DFT results

With r2SCAN+rVV10, we obtain for amorphous In–Ga–O (28 at.% In, 12 at.% Ga and 60 at.% O) (remark: a learned potential made the glass; this method failed its lab check; its conductivities tend to be low) a harmonic Allen-Feldman heat conductivity at 300 K of 0.773 W/m-K and a heat diffusivity at 300 K of 0.311 mm²/s.
With r2SCAN+rVV10, we obtain for amorphous Hf–Nb–Al–O (19.5 at.% Hf, 7.6 at.% Nb, 6 at.% Al and 66.9 at.% O) (remark: a learned potential made the glass; this method failed its lab check; its conductivities tend to be low) a harmonic Allen-Feldman heat conductivity at 300 K of 0.853 W/m-K and a heat diffusivity at 300 K of 0.337 mm²/s.
Calculations on amorphous Hf–Al–Zr–O–N (28.8 at.% Hf, 4 at.% Al, 3.2 at.% Zr, 51.8 at.% O and 12.2 at.% N) with r2SCAN+rVV10 (remark: a learned potential made the glass; this method failed its lab check; its conductivities tend to be low) yield a harmonic Allen-Feldman heat conductivity at 300 K of 0.818 W/m-K and a heat diffusivity at 300 K of 0.328 mm²/s.
With r2SCAN+rVV10, we obtain for amorphous GaGeSbSe (atomic ratio Ga:Ge:Sb:Se = 12:46:11:31) (remark: a learned potential made the glass; this method failed its lab check; its conductivities tend to be low) a harmonic Allen-Feldman heat conductivity at 300 K of 0.231 W/m-K and a heat diffusivity at 300 K of 0.152 mm²/s.
Calculations on amorphous As5Te50Se45 with r2SCAN+rVV10 (remark: a learned potential made the glass; this method failed its lab check; its conductivities tend to be low) yield a harmonic Allen-Feldman heat conductivity at 300 K of 0.142 W/m-K and a heat diffusivity at 300 K of 0.117 mm²/s.
With r2SCAN+rVV10, we obtain for amorphous Zn42Ge30Si20In8 oxide (remark: a learned potential made the glass; this method failed its lab check; its conductivities tend to be low) a harmonic Allen-Feldman heat conductivity at 300 K of 0.654 W/m-K and a heat diffusivity at 300 K of 0.284 mm²/s.
Calculations on amorphous Si25Te40Se35 with r2SCAN+rVV10 (remark: a learned potential made the glass; this method failed its lab check; its conductivities tend to be low) yield a harmonic Allen-Feldman heat conductivity at 300 K of 0.117 W/m-K and a heat diffusivity at 300 K of 0.105 mm²/s.
With r2SCAN+rVV10, we obtain for amorphous Hf–Mg–O–N (31.5 at.% Hf, 6 at.% Mg, 49.4 at.% O and 13.1 at.% N) (remark: a learned potential made the glass; this method failed its lab check; its conductivities tend to be low) a harmonic Allen-Feldman heat conductivity at 300 K of 0.805 W/m-K and a heat diffusivity at 300 K of 0.322 mm²/s.
With r2SCAN+rVV10, we obtain for amorphous Ge20Se71S9 (remark: a learned potential made the glass; this method failed its lab check; its conductivities tend to be low) a harmonic Allen-Feldman heat conductivity at 300 K of 0.132 W/m-K and a heat diffusivity at 300 K of 0.104 mm²/s.
Calculations on amorphous AsSe (atomic ratio As:Se = 35:65) with r2SCAN+rVV10 (remark: a learned potential made the glass; this method failed its lab check; its conductivities tend to be low) yield a harmonic Allen-Feldman heat conductivity at 300 K of 0.155 W/m-K and a heat diffusivity at 300 K of 0.115 mm²/s.
With r2SCAN+rVV10, we obtain for amorphous Ga–Sn–Zn–O (15.6 at.% Ga, 14.1 at.% Sn, 9.4 at.% Zn and 60.9 at.% O) (remark: a learned potential made the glass; this method failed its lab check; its conductivities tend to be low) a harmonic Allen-Feldman heat conductivity at 300 K of 0.832 W/m-K and a heat diffusivity at 300 K of 0.323 mm²/s.
With r2SCAN+rVV10, we obtain for amorphous GeAsTeSe (atomic ratio Ge:As:Te:Se = 24:10:42:24) (remark: a learned potential made the glass; this method failed its lab check; its conductivities tend to be low) a harmonic Allen-Feldman heat conductivity at 300 K of 0.128 W/m-K and a heat diffusivity at 300 K of 0.106 mm²/s.
With r2SCAN+rVV10, we obtain for amorphous Al–Zr–Ti–O (29 at.% Al, 7.3 at.% Zr, 1.9 at.% Ti and 61.8 at.% O) (remark: a learned potential made the glass; this method failed its lab check; its conductivities tend to be low) a harmonic Allen-Feldman heat conductivity at 300 K of 1.29 W/m-K and a heat diffusivity at 300 K of 0.519 mm²/s.
Calculations on amorphous Sn44In39Ga17 oxide with r2SCAN+rVV10 (remark: a learned potential made the glass; this method failed its lab check; its conductivities tend to be low) yield a harmonic Allen-Feldman heat conductivity at 300 K of 0.778 W/m-K and a heat diffusivity at 300 K of 0.317 mm²/s.
With r2SCAN+rVV10, we obtain for amorphous SbSe (atomic ratio Sb:Se = 8:92) (remark: a learned potential made the glass; this method failed its lab check; its conductivities tend to be low) a harmonic Allen-Feldman heat conductivity at 300 K of 0.130 W/m-K and a heat diffusivity at 300 K of 0.102 mm²/s.
With r2SCAN+rVV10, we obtain for amorphous Si93Zr7 oxynitride with 87% N (remark: a learned potential made the glass; this method failed its lab check; its conductivities tend to be low) a harmonic Allen-Feldman heat conductivity at 300 K of 1.26 W/m-K and a heat diffusivity at 300 K of 0.619 mm²/s.